{"compound": "cubic Ge", "space_group": "Fd3̄m, cubic", "system": "In_Ge at the 30° Shockley partial, Burgers vector 1/6⟨112⟩, line along ⟨110⟩, glide plane (111), core structure: glide set, with its core atoms paired along the line, one defect per 16.1 Å of line", "method": "r²SCAN", "remark": "this method missed its lab check in Si", "binding energy to the dislocation (positive if they attract, charge -1) [eV]": 0.42}
{"compound": "Ta", "space_group": "Im-3m", "system": "interstitial Ta at the 1/2⟨111⟩ 71° mixed dislocation, Burgers vector 1/2⟨111⟩, line along ⟨111⟩, glide plane (110), one defect per 8.5 Å of line", "method": "PBEsol", "remark": "the same calculation in r2SCAN missed its lab check; may not be converged with the cell's size", "binding energy to the dislocation (positive if they attract) [eV]": 3.98}
{"compound": "InP", "space_group": "F-43m", "system": "interstitial Cu at the In core of the 90° Shockley partial, Burgers vector 1/6⟨112⟩, line along ⟨110⟩, glide plane (111), core structure: glide set, with the double-period reconstruction, one defect per 16.7 Å of line", "method": "r²SCAN", "remark": "this method missed its lab check in Si; includes the potential of a charged line, which depends on the cell", "binding energy to the dislocation (positive if they attract, Fermi level 0.54 eV above the valence band) [eV]": 0.84, "binding energy to the dislocation (positive if they attract, Fermi level 1.03 eV above the valence band) [eV]": 0.84}
{"compound": "cubic GaSb", "space_group": "F4̄3m, cubic", "system": "V_Ga defect at the 30° Shockley partial with Sb core, Burgers vector 1/6⟨112⟩, line along ⟨110⟩, glide plane (111), core structure: glide set, with its core atoms paired along the line, one defect per 17.3 Å of line", "method": "r²SCAN", "remark": "this method missed its lab check in Si; includes the potential of a charged line, which depends on the cell", "binding energy to the dislocation (positive if they attract, Fermi level at mid-gap, charge -2 at the core and -3 in the bulk) [eV]": 0.99, "binding energy to the dislocation (positive if they attract, charge -1) [eV]": 0.98, "binding energy to the dislocation (positive if they attract, charge -2) [eV]": 0.92, "binding energy to the dislocation (positive if they attract, charge -3) [eV]": 0.82}
{"compound": "GaN", "space_group": "P63mc", "system": "Na on Ga's site at the threading edge (a-type) dislocation, Burgers vector 1/3⟨11-20⟩, line along [0001], glide plane (1-100), core structure: 8 ring, one defect per 10.4 Å of line", "method": "r²SCAN", "remark": "this method missed its lab check in Si; the clean core has a lower form, which was corrected for; the core shifts or is rebuilt, so it depends on the defects' spacing", "binding energy to the dislocation (positive if they attract, Fermi level at mid-gap, charge -1 at the core and -2 in the bulk) [eV]": 2.53, "binding energy to the dislocation (positive if they attract, charge 0) [eV]": 3.15, "binding energy to the dislocation (positive if they attract, charge -1) [eV]": 2.89, "binding energy to the dislocation (positive if they attract, charge -2) [eV]": 2.37}
{"compound": "SiC", "space_group": "P63mc", "system": "interstitial C at the threading edge (a-type) dislocation, 4H polytype, Burgers vector 1/3⟨11-20⟩, line along [0001], glide plane (1-100), lowest core structure found, one defect per 10.1 Å of line", "method": "HSE06 on r2SCAN geometries", "remark": "the same calculation in r2SCAN missed its lab check in Si; may not be converged with the cell's size; a better reconstructed core would probably bind less; may include the metastable core's own relaxation", "binding energy to the dislocation (positive if they attract, Fermi level 0.97 eV above the valence band) [eV]": 8.24, "binding energy to the dislocation (positive if they attract, Fermi level 1.89 eV above the valence band) [eV]": 8.64}
{"compound": "GaP", "space_group": "F-43m", "system": "In on Ga's site at the Ga core of the 90° Shockley partial, Burgers vector 1/6⟨112⟩, line along ⟨110⟩, glide plane (111), core structure: glide set, with the double-period reconstruction, one defect per 15.4 Å of line", "method": "dielectric-dependent r2SCAN hybrid on r2SCAN geometries", "remark": "the same calculation in r2SCAN missed its lab check in Si", "binding energy to the dislocation (positive if they attract, charge 0) [eV]": 0.32}
{"compound": "cubic GaAs", "space_group": "F4̄3m, cubic", "system": "interstitial F at the perfect screw dislocation, Burgers vector 1/2⟨110⟩, line along ⟨110⟩, core structure: glide set, reconstructed with a double period, one defect per 16.0 Å of line", "method": "r²SCAN", "remark": "this method missed its lab check in Si", "binding energy to the dislocation (positive if they attract, Fermi level 0.14 eV above the valence band) [eV]": 2.50, "binding energy to the dislocation (positive if they attract, Fermi level 0.79 eV above the valence band) [eV]": 1.20}